First-principles data

Crystal	Space group	Case	Theory	Remark	Result
Co₂FeMnNi₈	P3̄1m, No. 162	-	r²SCAN+rVV10	-	net moment 1.30 μB per atom
FeHf₆Te₂	P31m, No. 157	P_Te, 1/6 substitution	r²SCAN	-	lattice constant a 7.655 Å; lattice constant c 3.517 Å; mean distance from the doped site to its 9 nearest neighbours 2.828 Å; change in volume per atom -1.977 %
Mg₃O₄V	P2/c, No. 13	-	r²SCAN	-	largest spin moment on one atom 2.291 μB
C₃Hf₂Zr	P3̄m1, No. 164	neutral Vac_C (site 3 of 4), 36-atom supercell, elemental reference states	HSE	doubtful: it includes the strain energy of another functional's geometry	defect formation energy 0.82 eV
AlNbO4	C2/c	-	HSEsol	doubtful	mean electron mass 4.11 electron masses
CdMgO₃Zn	C2/m, No. 12	In_Cd, 25% In doping	r²SCAN	-	lattice constant a 13.99 Å; lattice constant b 3.099 Å; lattice constant c 6.241 Å; mean distance from the doped site to its 6 nearest neighbours 2.239 Å; change in volume per atom 1.630 %
Mn₃Te₈V	-	neutral antisite vanadium on the Mn sublattice in a sheet, 36-atom supercell, elemental reference states	GGA-PBEsol	-	defect formation energy -0.44 eV
Al₂MgO₄	I4₁/amd, No. 141	As_Mg, 1/4 substitution	r²SCAN	-	substitution energy 7.90 eV